DFT results

## YKGeCl6 [P-31c, No. 163]
r2SCAN+rVV10 results
distance to the next valence band: 0.00 eV

## GaCa2SbSe5 [Cmc2_1, No. 36]
r2SCAN+rVV10 results
distance to the next valence band: 0.33 eV